{"formula": "LaZr2Sn", "sg": "Cmcm", "xc": "PBEsol", "lowest optical phonon at the zone centre (negative if imaginary) [cm⁻¹]": 46.49}
{"formula": "MgZrSb2", "sg": "P-3m1", "xc": "PBEsol", "lowest optical phonon at the zone centre (negative if imaginary) [cm⁻¹]": 117.9}
{"formula": "FeCo5Pd2", "sg": "P3m1", "xc": "MACE-MPA-0 (machine-learned potential)", "lowest optical phonon at the zone centre (negative if imaginary) [cm⁻¹]": 41.30}
{"formula": "V3C2", "sg": "Cmcm", "xc": "PBEsol", "lowest optical phonon at the zone centre (negative if imaginary) [cm⁻¹]": 193.4}
{"formula": "Mg3Zn3S5Se", "sg": "Cm", "xc": "PET-OMat-S (machine-learned potential)", "lowest optical phonon at the zone centre (negative if imaginary) [cm⁻¹]": 69.58}
{"formula": "BaYPd2Ga2", "sg": "P-3m1", "xc": "PET-MAD-S 1.6 (machine-learned potential)", "lowest optical phonon at the zone centre (negative if imaginary) [cm⁻¹]": 55.32}
{"formula": "MgCdZn3Te5", "sg": "Imm2", "xc": "PET-MAD-S 1.6 (machine-learned potential)", "lowest optical phonon at the zone centre (negative if imaginary) [cm⁻¹]": 34.13}
{"formula": "NiAu4Cu5", "sg": "P4/mmm", "xc": "PET-OMat-S (machine-learned potential)", "lowest optical phonon at the zone centre (negative if imaginary) [cm⁻¹]": 41.03}
{"formula": "Co3NiCu3", "sg": "I4mm", "xc": "PET-OMat-S (machine-learned potential)", "lowest optical phonon at the zone centre (negative if imaginary) [cm⁻¹]": 81.79}
{"formula": "Pt5Ag6", "sg": "C2/m", "xc": "PET-OMAD-S (machine-learned potential)", "lowest optical phonon at the zone centre (negative if imaginary) [cm⁻¹]": 49.16}
{"formula": "LaIn3Bi2", "sg": "C2/c", "xc": "PET-OMat-S (machine-learned potential)", "lowest optical phonon at the zone centre (negative if imaginary) [cm⁻¹]": 24.57}
{"formula": "SrMgTiPt2", "sg": "I-4m2", "xc": "PBEsol", "lowest optical phonon at the zone centre (negative if imaginary) [cm⁻¹]": 96.39}
{"formula": "AgZnTe2", "sg": "I-42d", "xc": "PET-OMat-S (machine-learned potential)", "lowest optical phonon at the zone centre (negative if imaginary) [cm⁻¹]": 37.08}
{"formula": "ScZrPSe", "sg": "R3m", "xc": "PET-OMat-S (machine-learned potential)", "lowest optical phonon at the zone centre (negative if imaginary) [cm⁻¹]": 148.8}
{"formula": "Rh7Co2", "sg": "P-31m", "xc": "SevenNet-l3i5 (machine-learned potential)", "remark": "not the ground state", "lowest optical phonon at the zone centre (negative if imaginary) [cm⁻¹]": 69.83}
{"formula": "PtPd5", "sg": "P-6m2", "xc": "EAM (force field)", "lowest optical phonon at the zone centre (negative if imaginary) [cm⁻¹]": 35.91}
{"formula": "CaAu2AgZn2", "sg": "P-3m1", "xc": "PET-OMAD-S (machine-learned potential)", "lowest optical phonon at the zone centre (negative if imaginary) [cm⁻¹]": 57.61}
{"formula": "Hf4PdCu", "sg": "P4/mmm", "xc": "PBEsol", "lowest optical phonon at the zone centre (negative if imaginary) [cm⁻¹]": 58.16}
{"formula": "Ag8Al", "sg": "I4/mmm", "xc": "EAM (force field)", "lowest optical phonon at the zone centre (negative if imaginary) [cm⁻¹]": 89.48}
{"formula": "Ru2Rh2Co3", "sg": "R3m", "xc": "PET-OMat-S (machine-learned potential)", "lowest optical phonon at the zone centre (negative if imaginary) [cm⁻¹]": 59.03}
{"formula": "ZrTa2", "sg": "P63/mmc", "xc": "EAM (force field)", "lowest optical phonon at the zone centre (negative if imaginary) [cm⁻¹]": 47.56}
{"formula": "LaScGa2", "sg": "Fm-3m", "xc": "PET-OMat-S (machine-learned potential)", "lowest optical phonon at the zone centre (negative if imaginary) [cm⁻¹]": 141.1}
{"formula": "Y2Zn2Al", "sg": "P4/mbm", "xc": "PBEsol", "lowest optical phonon at the zone centre (negative if imaginary) [cm⁻¹]": 73.42}
{"formula": "ScAu2Zn2Ga", "sg": "P-3m1", "xc": "SevenNet-l3i5 (machine-learned potential)", "lowest optical phonon at the zone centre (negative if imaginary) [cm⁻¹]": 37.89}